Simulation summary

We ran DFT (PBEsol) on HfMoPdTi [P4mm] and found that its volume is 16 Å³/atom. We ran r2SCAN meta-GGA on a W dopant on a Hf site (W_{Hf}) (3-fold site) in CHf8N4 [R-3m] (1 in 32) and found that its lattice constant a is 6.397 Å, its lattice constant c is 15.75 Å, its mean distance from the doped site to its 3 nearest neighbours is 2.219 Å and its change in volume per atom is -0.699 %. We ran SG4 on the (100) surface of YCoGe2 [Cmcm] (8.2 Å film) and found that its work function is 3.7 eV. When a Ge dopant on an Al site (Ge_{Al}) in Al4Fe2Sc [I4/mmm] (1 in 16) is calculated with PBEsol+DMFT, the largest lasting moment of a d shell in the paramagnet is 1.262 μB and the largest instantaneous moment of a d shell is 2.062 μB. When a Cl dopant on a F site (Cl_{F}) (site 2 of 6) in Ba2F6OTi [Cc] (1 in 24) is calculated with DFT-LDA, the theoretical widest gap near the Fermi level is 3.446 eV and the theoretical gap between filled and empty levels is 3.446 eV. We ran HSE06 hybrid DFT on a (11-20) slab of FrLuS2 [R-3m] (4.0 Å film) and found that its ionization energy is 5.5 eV. When a (001) slab of indium(III) arsenide [P4_2/mnm] (6.5 Å film) is calculated with mTASK, the electron affinity is 3.8 eV. In the lab, InAs (phase not stated) shows an electron affinity of 4.9 eV (vacuum-cleaved surface). When a neutral Ga-on-P antisite (Ga_{P}) (site 2 of 2) in Al5GaP3Sb3 [Pmm2] (24-atom cell, from the pure elements) is calculated with r2SCAN meta-GGA, the defect formation energy is 3.1 eV. We ran r2SCAN+SOC on a neutral Pt-on-Si antisite (Pt_{Si}) (site 2 of 3) in La2Pt3ScSi4 [P-4m2] (30-atom cell) and found that its density of states within about 0.4 eV of the Fermi level is 0.466 states/eV per atom. We ran HSE06 hybrid DFT on MnCr2Se4 [P-1] and found that its theoretical widest gap near the Fermi level is 1.197 eV, its theoretical gap between filled and empty levels is 1.197 eV and its largest spin moment on one atom is 4.388 μB. We ran GAM on a B dopant on a C site (B_{C}) (next to 1 Si and 3 Ti) in C5Si3TiW [P3m1] (1 in 20) (remark: doubtful: the cells may differ in a second way, such as a distortion that only some of them made, so their differences needn't come from the stated change) and found that its substitution energy is 1.6 eV. We ran DFT-LDA on the (100) surface of TlCuBiCl6 [C2] (3.5 Å film) and found that its net moment is 0.1 μB/atom. We ran r2SCAN meta-GGA on Br substituting for S in YTlSSe [P63mc] (1 in 8) and found that its net spin moment of the cell is 1 μB and its largest spin moment on one atom is 0.120 μB. When C3NbSi2 [Imm2] is calculated with HSE06 hybrid DFT, the density of states within about 0.2 eV of the Fermi level is 0.299 states/eV per atom. We ran r2SCAN meta-GGA on a Zn dopant on a Cu site (Zn_{Cu}) in CuLa2Pd2 [C2/m] (1 in 6) and found that its substitution energy is -0.6 eV. When a Cr dopant on a Si site (Cr_{Si}) (9-fold site) in pentatantalum trisilicide [Fmmm] (1 in 12) is calculated with r2SCAN meta-GGA, the lattice constant a is 9.236 Å, the lattice constant b is 9.220 Å, the lattice constant c is 11.93 Å, the mean distance from the doped site to its 9 nearest neighbours is 2.596 Å and the change in volume per atom is 0.544 %.